Simulation summary

When Cs2BaHg2S4 (C2/m) is calculated with r²SCAN, the mean distance from Hg to its 4 nearest neighbours is 2.639 Å.

When Zn2HgMg3Cd2S8 (No. 5) is calculated with r²SCAN, the mean distance from Hg to its 4 nearest neighbours is 2.565 Å and the mean distance from Mg to its 4 nearest neighbours is 2.447 Å.

When Cd5HgS2Se4 (P1) is calculated with r²SCAN, the mean distance from Hg to its 4 nearest neighbours is 2.632 Å.

We ran r²SCAN on HgCd3As8 (No. 21) and found that its mean distance from Hg to its 4 nearest neighbours is 2.736 Å.

We ran GGA-PBEsol on Mg2Zn2SnHg3Te8 (C2) and found that its mean distance from Hg to its 4 nearest neighbours is 2.829 Å and its mean distance from Sn to its 4 nearest neighbours is 3.027 Å.